Calculations on the reaction Hf(N(CH3)2)2(NH)* → Hf(N(CH3)2)2* + NH* on Hf/N-terminated HfN(100) with rev-vdW-DF2 (remark: this method puts whole depositions too far uphill; the program warned about an electronic state) yield a reaction energy for separately adsorbed reactants and products of 1.54 eV.
Calculations on an In atom (bonded to 6 O; 2.59 Å from the defect) at an O vacancy holding one H (charge +1; as H on metal; the missing O was bonded to 4 In; nearest metals In at 2.1 Å, In at 2.2 Å, In at 2.3 Å, In at 2.6 Å and In at 3.5 Å) in amorphous In-Ga-Zn oxide (In:Ga:Zn = 10:1:1) with HSE06 on r²SCAN geometries (remark: such values missed their lab check, which had only other elements; a learned potential made the glass) yield a ¹¹⁵In NMR quadrupolar coupling parameter C_Q of 245 MHz.
Calculations on a Ga atom (bonded to 5 O; 3.49 Å from the defect) at interstitial H (charge -1; as H on metal; nearest metals In at 1.8 Å, In at 1.9 Å, Ga at 2.7 Å, Ga at 3.2 Å and In at 3.4 Å) in amorphous InGaZnO_x (In/Ga/Zn molar ratio 2/2/1) with r2SCAN meta-GGA (remark: not checked against measurements; a learned potential made the glass; usually not the lowest form at this charge; without the cell's charged background, about 0.2 eV higher per unit of positive charge; with the core hole its sign may differ) yield an initial-state gallium 1s core-electron binding energy minus its mean value in the film without defects of -0.19 eV and an initial-state ΔBE(Ga 1s) vs. the same atom without the defect of -0.09 eV.
With HSE06-D3(BJ)//r²SCAN+rVV10, we obtain for the reaction Li* + F* + HNMe2(g) → Li vacancy + Li(NMe2)(g) + HF(g) at a top Li atom (originally bonded to 5 F) on LiF(100) facet (1.18 nm² cell) (remark: r2SCAN+rVV10 missed its lab check on which materials etch) an overall ΔE per removed atom of 5.89 eV.
With RPBE//r²SCAN+rVV10, we obtain for the reaction Si2H6(g) + H* → SiH3* + SiH4(g) (exchange with a surface group; the two bonds swap partners) at a surface Ge atom next to Ge on H-terminated Si(001)-(2×1) (2.36 nm² cell) (remark: not checked against measurements) an E_ads of the unreacted molecule (negative = bound) of 0.40 eV, an overall reaction energy, from separated reactants to separated products of -0.22 eV, an energy of reaction from isolated reactants to adsorbed products, before any product desorbs of -0.04 eV and an E_des of the gaseous product of -0.18 eV.
Calculations on TiCl4 adsorbed on bare hexagonal La2O3(0001) (coverage 0.83 per nm², intact) with ωB97M-V//r²SCAN+rVV10 (remark: not checked against measurements) yield an electronic adsorption energy ΔE_ads, exothermic negative of -2.93 eV.
With r²SCAN+rVV10, we obtain for a free-standing ZrO2 slab (parent phase: antipolar orthorhombic Pbca, orientation: (100), cation layers: 6) (indexed on a 10.1 × 5.3 × 5.1 Å cell, with 1 NH3 taken up on each face per 27 Å² cell) (remark: not checked against measurements) a γ_surf (mean of both faces, relative to the crystal and free NH3 at 0 K) of 1.17 J/m², an energy with respect to the bulk monoclinic (P21/c) phase and isolated NH3 at 0 K of 345.9 meV per cation, an energy of the parent bulk crystal relative to the bulk monoclinic (P21/c) phase of 21.0 meV per cation and a mean NH3 uptake energy per molecule, relative to the adsorbate-free film (negative if downhill) of -1.588 eV.
With ωB97X-D3(BJ), we obtain for gaseous BMe2(OH)⁺ (doublet, cation of: hydroxydimethylborane) a highest spin population of a single coordinated methyl group from Hirshfeld analysis of 0.42 and a Hirshfeld spin population of the OH ligand of 0.07.
Calculations on magnesium at an interstitial site (Mg_i) in bixbyite scandium sesquioxide with r2SCAN meta-GGA (remark: this charge state isn't settled) yield a QTAIM charge of the Mg atom with the defect in the -2 charge state of 1.72 e, a QTAIM charge of the Mg atom with the defect in the -3 charge state of 1.72 e and a QTAIM charge of the Mg atom with the defect in the -4 charge state of 1.72 e.
With r²SCAN + transition-state theory, we obtain for an O vacancy in amorphous In-Ga oxide (In:Ga = 1:2) (180-atom sample no. 2) (remark: a learned potential made the glass; not checked against measurements; corrected for the glass's own relaxation) a log10 defect diffusivity (cm²/s), 100 °C, E_F at conduction band minimum, trapping at q = 0 of -20.1, a log10 defect diffusivity (cm²/s), 200 °C, E_F at conduction band minimum, trapping at q = 0 of -16.1, a log10 defect diffusivity (cm²/s), 300 °C, E_F at conduction band minimum, trapping at q = 0 of -13.5 and a log10 defect diffusivity (cm²/s), 400 °C, E_F at conduction band minimum, trapping at q = 0 of -11.7.
With ωB97X-D3(BJ), we obtain for gaseous SiCl2(NEt2)⁺ (singlet, cation of: dichloro(diethylamido)silicon) a ZPE of 3.969 eV.
With rev-vdW-DF2, we obtain for AlH2(N(CH3)2) adsorbed at the Al-terminated (110) face of Al3Ta (remark: this method missed its lab check) an adsorbate binding energy (negative = attractive) of -2.46 eV and a formation energy ΔE_f with respect to solid aluminum and gaseous CH4, NH3 and H2 of -0.09 eV.
Calculations on a Ga atom (bonded to 4 O at 1.83 to 1.89 Å; 2.6 Å from the defect's centre; 0.8 Å into the amorphous InGaZnO4 from the interface) at an O vacancy with added 2 H (charge +4; 1.8 Å into the amorphous InGaZnO4 from the interface) in a stack of bilayer of a-Al2O3 on top of a-InGaZnO4 with HSE06 ΔSCF (remark: atoms' shifts narrowly missed their lab check; one small model of the interface; includes a wider rearrangement of the stack; atoms move off their sites; the passivant doesn't stay bonded at the defect; the defect has rebonded away from its first site) yield a gallium 2p binding energy minus its average over the interior of the amorphous InGaZnO4 lacking the defect of 1.05 eV.
Calculations on cleavage on the (100) plane of Co (cobalt metal) (Fm-3m) (cut between atomic planes 1.73 Å apart) with GGA-PBEsol yield a broken-bond density of 66.5 per nm² and an elastic stiffness C′_33 (x′_3 along the plane normal) of 346 GPa.
With r²SCAN+rVV10, we obtain for Si2Cl6/Ir(111), clean surface (coverage 0.98 per nm², intact) (remark: this method missed its lab check; at best metastable, as a reacted form is lower in r2SCAN+rVV10) an electronic adsorption energy ΔE_ads, exothermic negative of -0.80 eV.
With scalar-relativistic ωB97M-V, we obtain for the isolated neutral N–Pb diatomic system (lowest electronic state found, head-on collision, by centre-of-mass energy) (remark: not checked against measurements) a distance of closest approach r_0 at E = 1000 eV of 0.4873 Å and a distance of closest approach r_0 at E = 3000 eV of 0.3251 Å.